DFT results

β-GaS was studied in an optimally tuned hybrid (PBE-based, with a spin-orbit correction), where its calculated excess of the least direct gap over the band gap, by the optimally tuned hybrid equals 0.29 eV. ZrHfY3RbO9 in P21/m, no. 11 was studied in PBEsol, where its shear modulus equals 66 GPa and its Young's modulus equals 168 GPa. MgInO(PO4) in Pnma was studied in r2SCAN+rVV10, where its density equals 4.39 g/cm³, its energy above competing phases equals 25 meV/atom and its cohesive energy equals 5.30 eV/atom. AlBe2SbTe2 in Cc, no. 9 was studied in HSE06, where its calculated least direct gap equals 2.35 eV and its calculated band gap with spin-orbit coupling equals 1.92 eV. Within r²SCAN, a (011) slab of Cu2SiO3 in P212121, no. 19 is found to have a surface energy of 0.71 J/m2. Within r2SCAN+rVV10, the niobium molybdenum telluride Nb4MoTe4 in I4/m, no. 87 is found to have a formation energy of -0.45 eV/atom. the strontium vanadium oxide SrV10O15 in Cmce, no. 64 was studied in r2SCAN+U, where its density equals 5.00 g/cm³ and its energy above competing phases equals -19 meV/atom. the zirconium rhodium tin antimonide ZrRh2SnSb2 in P-4m2, no. 115 was studied in r2SCAN+rVV10, where its formation energy equals -0.73 eV/atom. Nd7B8C8TeSeS3 in P1, no. 1 was studied in r2SCAN+rVV10, where its volume equals 14.8 Å³/atom. Within r²SCAN, the (101) surface of Cs2CuPdCl5 in P4/mmm is found to have an ionization energy of 4.62 eV. Within PBEsol, the titanium nitride Ti4N5 in Cmcm, no. 63 is found to have a density of 4.85 g/cm³, an energy above competing phases of 117 meV/atom and a states at Fermi level of 0.20 per eV per atom. Bi2S3O12 in C2/c, no. 15 was studied in r²SCAN, where its shear modulus equals 28 GPa and its Young's modulus equals 69 GPa. Within r2SCAN+rVV10, LiZr6BCl12 in R-3 is found to have a density of 3.74 g/cm³, an energy above competing phases of 14 meV/atom and a cohesive energy of 4.97 eV/atom. Within r2SCAN+rVV10, Ba3(CN2)2 in P-3m1 is found to have a formation energy of -0.80 eV/atom. Within HSE06, BaLa2Se4 in I-42d is found to have a calculated band gap of 2.57 eV. A (110) slab of barium zirconium arsenide Ba4ZrAs4 in P42/nmc, no. 137 was studied in the study of adsorption in HSE06 (starting from r2SCAN+rVV10's structures), where its adsorption energy of O by HSE06 equals 0.22 eV, its adsorption energy of S by HSE06 equals -0.75 eV and its adsorption energy of O less that of S by HSE06 equals 0.97 eV.